First-principles data

When V_O near the SiO2/Si0.5Ge0.5(001) interface, Si0.5Ge0.5 strained to Si (2-coordinated site (all Si) in amorphous SiO2, 0.7 Å away from interface 2) is calculated with HISS (remark: one site in one model; one charge is only metastable; includes a wider rearrangement of the stack; the carrier is trapped on other atoms nearby; the same calculation in HSE06 missed its lab check), the energy of the 0/-1 transition level relative to the valence-band edge of Si0.5Ge0.5 is 2.61 eV.
We ran TASK on interstitial H near the interface of pseudomorphic Si0.5Ge0.5 on Si(001) (0.0 Å into the Si from interface 1, bonded to 1 Ge + 1 Si at charge +1, bonded to 1 Si at charge -1) (remark: one site in one model; one charge is only metastable; the same calculation in HSE06 missed its lab check) and found that its energy of the 0/-1 transition level relative to the valence-band edge of Si0.5Ge0.5 is -0.05 eV.